First-principles data

Formula & Space group & System & Method & Remark & Result \\
\hline
CaHfLi2Sn4 & P4/mmm & - & rev-vdW-DF2 & - & bulk modulus K 47 GPa \\
HgGeSe2 & Pmn2_1, No. 31 & biaxially strained by +1.2% in the (001) plane & GGA-PBE & doubtful: it relaxed to a cell whose proportions differ from the given one's by over 8% & CBM effective mass 0.35 mₑ \\
NbMoS4 & P-3m1, No. 164 & - & PBE+D3(BJ) & - & volume per atom 17.9 Å3/atom \\
zincblende zinc sulphide & F-43m, No. 216 & - & PBEsol+U & doubtful: it includes the strain energy of another functional's geometry & energy relative to the P63mc phase -0.54 meV/atom \\
PbGe9 & Imm2, No. 44 & - & GFN1-xTB (tight binding) & without LO-TO splitting & top zone-centre optical mode 224 cm^-1 \\
Hf4P2Se3OCl2 & - & sheet & r²SCAN & - & theoretical E_g 0.56 eV \\
FeTaS4 & Cmmm, No. 65 & - & GGA-PBE & - & cell length a 7.869 Å; b lattice parameter 8.164 Å; c-axis length 3.416 Å; density 5.524 g cm⁻³; average nearest-neighbor distance 2.313 Å; shortest S–neighbor distance in the first coordination shell 2.242 Å \\
MgSn2GeO4 & Cm, No. 8 & pressurized to 2 GPa & rev-vdW-DF2 & - & volume per atom 14.5 Å3/atom \\